Calculated properties

CaCu6Al6 (C2/m, monoclinic), neutral V_Al (site 3 of 3), 26-atom supercell, referenced to the pure elements by PBEsol -> formation energy 1.98 eV
AlGaN2 (P3m1), (11-20) surface, 6.3 Å film by rSCAN (remark: doubtful: it includes the strain energy of another functional's geometry) -> surface energy 2.19 J/m²